formula & symmetry & case & theory & electronic density of states near the Fermi level (within about 0.4 eV) [states/eV per atom] \\
\hline
Sc-Co-Al compound Sc$_{2}$CoAl$_{8}$ & P4/mmm, no. 123 & Nb$_{Sc}$, sublattice concentration 1/8 & optB88-vdW & 0.336 \\